First-principles data

DFT-PBEsol predicts that Cu at the Σ19 (331)[1-10] symmetric tilt grain boundary in fcc Al (solute concentration per unit boundary area: 1.15 nm⁻²) (remark: the same calculation in r2SCAN missed its lab check) has a minimum segregation energy over all sites, relative to the most stable bulk Al site (negative if bound) of -0.40 eV.